Q: What does r2SCAN meta-GGA give for MgCdZn2S4 [Amm2]?
A: The mean electron mass is 0.22 m_e.

Q: What does AM05 give for NaHClBr [Cm]?
A: The mean electron mass is 0.43 m_e.

Task: estimate the r²SCAN+D3(BJ)-ATM result for the Cs-Rb-Au-Bi compound CsRb3Au2Bi2 [Pm, No. 6].
Answer: mean electron mass 0.24 m_e

Task: estimate the HSE06 hybrid DFT result for the lithium scandium rhodium arsenide LiScRhAs [F-43m, No. 216].
Answer: mean electron mass 0.37 m_e

Task: estimate the r²SCAN+rVV10 result for Cu2ZnSiSe2Te2 [C2, No. 5].
Answer: mean electron mass 0.11 m_e

Q: What does EV93 give for NaCaAlH6 [F-43m]?
A: The mean electron mass is 0.61 m_e.

Task: estimate the DFT-LDA result for AgAuN4Te2 [P-1].
Answer: mean electron mass 0.74 m_e

Q: What does DFT (PBEsol) give for BaMg2SbBi [P3m1]?
A: The mean electron mass is 0.31 m_e.

Q: What does r2SCAN meta-GGA give for In2GaP3 [Cmc21]?
A: The mean electron mass is 0.10 m_e.

Q: What does r²SCAN+rVV10 give for the calcium tantalum oxide Ca3Ta2O8 [R-3m, No. 166]?
A: The mean electron mass is 0.46 m_e.

Task: estimate the rev-vdW-DF2 result for Cs2Au2ZnHgTe4 [C222, No. 21] (remark: doubtful).
Answer: mean electron mass 0.27 m_e

Q: What does DFT (PBEsol) give for Cu2AlInW4O16 [C2, No. 5]?
A: The mean electron mass is 1.57 m_e.